DFT results

Q: What does r2SCAN meta-GGA give for monoclinic CaZnAl [C2/m]?
A: The stiffness coefficient c11 is 95.3 GPa, the stiffness coefficient c12 is 22.8 GPa, the stiffness coefficient c13 is 30.1 GPa, the stiffness coefficient c22 is 117 GPa, the stiffness coefficient c23 is 32.6 GPa and the stiffness coefficient c33 is 96.3 GPa.

Q: What does r2SCAN meta-GGA give for tetragonal Ca4PdAg [P4/mcc]?
A: The intraband plasma frequency is 3.78 eV, the rms band velocity at the Fermi level is 4.99 ×10⁵ m/s, the ρ0 × λ is 18.8 ×10⁻¹⁶ Ω m², the minimum plasma frequency is 3.44 eV, the max. plasma freq. is 4.38 eV and the resistivity–mean free path product along the best axis is 14.7 ×10⁻¹⁶ Ω m².

Task: estimate the r2SCAN meta-GGA result for MgTa2Ru3 [P4/mmm].
Answer: orbital-resolved DOS at EF for Ta 5d (eV⁻¹ per Ta atom) 0.18 and orbital-resolved DOS at EF for Ru 4d (eV⁻¹ per Ru atom) 0.19

Task: estimate the r2SCAN+rVV10 result for CuSn2As3 [Cc].
Answer: bulk elastic modulus 66 GPa

Q: What does r2SCAN+U+rVV10 give for triclinic RbTl2MnI6 [P1]?
A: The N(EF) with SOC is 0.24 per eV per atom.

Task: estimate the r2SCAN+rVV10 result for orthorhombic C12H8Br2N4Ni [Fdd2].
Answer: site-resolved magnetic moment (Ni) 1.54 μ_B and site-resolved magnetic moment (Br) 0.12 μ_B

Task: estimate the r2SCAN meta-GGA result for tetragonal Ni5Cu2Al [I4/mmm].
Answer: unscreened plasma energy of the conduction electrons 4.52 eV, plasmonic FOM (−Re ε/Im ε) at 633 nm 0.61, percentage of solar radiation absorbed by an opaque slab 31 %, visible light transmission (VLT) through a 10 nm film 22 %, bandwidth of hyperbolic dispersion 0.00 eV and absorptive part ε2 of the interband dielectric function averaged from 800 to 2500 nm 52

Q: What does r2SCAN+rVV10 give for tetragonal GdScSb [P4/nmm]?
A: The electric field gradient (EFG) Vzz at gadolinium nuclei is -8.88 ×10²¹ V/m², the EFG asymmetry (Gd) is 0.00, the magnitude of CQ(Gd) is 273 MHz, the highest Gd NQR frequency is 136 MHz, the electric field gradient (EFG) Vzz at scandium nuclei is 0.09 ×10²¹ V/m² and the EFG asymmetry (Sc) is 0.43.

Task: estimate the r2SCAN meta-GGA result for tetragonal Pr5Mg41 [I4/m].
Answer: average Bader volume of Pr 29.2 Å³ and average Bader volume of Mg 23.1 Å³

Task: estimate the r2SCAN meta-GGA result for Lu5Os2O12 [C2/m].
Answer: volume per atom 12.5 A^3/atom

Q: What does r2SCAN meta-GGA give for monoclinic Zr3Pd7 [C2/m]?
A: The ratio of absorption cross-section to particle volume for a small sphere suspended in water at wavelengths of 400 to 700 nm is 9.3 μm²/μm³ and the ratio of absorption cross-section to particle volume for a small sphere suspended in water at wavelengths of 700 to 1350 nm is 4.3 μm²/μm³.

Task: estimate the r2SCAN meta-GGA result for hexagonal YbRe3O12 [P63/m].
Answer: net spin moment 0.06 Bohr magnetons per atom